Computed values

crystal; method; remark; result
R3̄c AlF₃(101̄4)/I4̄2d CuInSe₂(110) heterojunction; r2SCAN+rVV10 with HSE06 band edges; -; "valence band offset (AlF₃ relative to CuInSe₂) -6.91 eV; conduction band offset (AlF₃ relative to CuInSe₂) 3.09 eV"
junction between InP and Zn₀.₅₆₂₅Mg₀.₄₃₇₅S₀.₄₃₇₅Te₀.₅₆₂₅ on InP(110); HSE06 with spin–orbit coupling; this method failed a lab check: barrier for electrons; conduction band offset (Zn₀.₅₆₂₅Mg₀.₄₃₇₅S₀.₄₃₇₅Te₀.₅₆₂₅ relative to InP) 0.708 eV